DFT results

Compound  System  Theory  Remark  Result
bare W(110) surface  (cyclopentadienyl)tris(dimethylamido)hafnium adsorbed on a full inhibitor layer of butanal (bound by butanal → C4H7O* + ½ H2; 4.0 per nm²), less one molecule per cell,, lateral cell area: 1.48 nm²  r²SCAN+rVV10  -  shortest H–W distance between the molecule and the surface (H in the molecule, W in the surface) 2.27 Å; vertical distance of the precursor's Hf above the undisturbed layer's highest heavy atom 1.4 Å; net charge of the adsorbed molecule by Bader charge analysis 0.08 e
amorphous Al2O3 surface of 7.2 OH/nm² carrying the O-WCl4* product of the WCl5 step O-H* + WCl5 → O-WCl4* + HCl  H2 adsorbed, lateral cell area: 1.11 nm²  r²SCAN+rVV10  one patch of a glass that a learned potential made; the precursor's own reaction is doubtful; the slab has a lower form  shortest H–W distance between the molecule and the surface (H in the molecule, W in the surface) 2.49 Å; net charge of the adsorbed molecule by Bader charge analysis 0.02 e
amorphous WO3 with 4.1 OH per nm² (a model of tungsten's native oxide)  bis(ethylcyclopentadienyl)ruthenium adsorbed on a full inhibitor layer of bis(dimethylamino)dimethylsilane (bound by SiMe2(NMe2)2 + 2 H* → SiC4H13N* + C2H7N; 2.0 per nm²), less one molecule per cell,, 1.46 nm² cell  r²SCAN+rVV10  one patch of a glass that a learned potential made  shortest H–W distance between the molecule and the surface (H in the molecule, W in the surface) 3.10 Å; vertical distance of the precursor's Ru above the undisturbed layer's highest heavy atom 0.8 Å; net charge of the adsorbed molecule by Bader charge analysis 0.01 e